| compound | case | theory | remark | initial-state shift in Zn 2p core-electron binding energy (ΔCEBE) from its perfect-crystal value, for a single atom 2.8 Å from the defect center [eV] | initial-state shift in Zn 2p core-electron binding energy (ΔCEBE) from its perfect-crystal value, for a single atom 3.8 Å from the defect center [eV] | initial-state EB(defective) − EB(pristine) for Zn 2p, averaged over 2 atoms 4.2 Å from the defect center [eV] | initial-state EB(defective) − EB(pristine) for Zn 2p, averaged over 2 atoms 4.5 Å from the defect center [eV] |
|---|---|---|---|---|---|---|---|
| wurtzite ZnO | substitutional lithium on the zinc site adjacent to substitutional indium on the zinc site, charge 0 | r2SCAN meta-GGA | such values missed their lab check, which had only other elements | 0.04 | -0.03 | -0.20 | -0.20 |